crystal; symmetry; theory; result
Ge4TeSe3; R3m; r2SCAN+rVV10 shifted to the HSE06 gap; "ordinary index n_o at 589 nm (E ⊥ c) 5.57; real part of the refractive index for E ∥ c at 589 nm 5.17"
Cs₃NaPb₄; Cmcm, no. 63; r2SCAN shifted to the HSE06 gap; "real part of the refractive index for E ∥ a at 589 nm 3.35; n_b(589 nm) 4.29; real part of the refractive index for E ∥ c at 589 nm 3.65"